Computed values

crystal, space group, method, theoretical band gap [eV]
intermetallic ScAgNiGa, "F4̄3m, no. 216", r²SCAN, 0.00
LaMo2Si2C, P4/mmm, HSE06, 0.00